Simulation summary

r²SCAN predicts that orthorhombic AgF2 has a ρ of 5.80 g/cm3, an energy relative to competing phases of -67 meV per atom and an atomization energy per atom of 2.85 eV atom⁻¹. As measured, it has a density of 5.942 g/cm³ (293 K).
r²SCAN predicts that Cu2TiO4 (P-1, No. 2) has a ρ of 5.40 g/cm3, an energy relative to competing phases of 42 meV per atom and an atomization energy per atom of 5.23 eV atom⁻¹.